Computed values

Within HSE06, InPt (space group Pm-3m) is found to have an atomic volume of 17.7 A^3/atom.
Ge2LaPt2Sc (space group P-3m1) was studied in PET-OMat-S (machine-learned potential), where its atomic volume equals 20.1 A^3/atom.
CdGeK2SSe3 (space group Cm) was studied in PBEsol, where its atomic volume equals 26.0 A^3/atom.
Within PET-MAD-S 1.6 (machine-learned potential), CClO2Pb (space group C2/m) is found to have an atomic volume of 16.4 A^3/atom.